Ba-Au-Sn compound BaAuSn, (100) film, around 10 Å in thickness, indices relative to the ordered structure's axes, outermost Sn exchanged for Ge | GGA-PBEsol | density of states within about 0.2 eV of the Fermi level: 0.474 states/eV per atom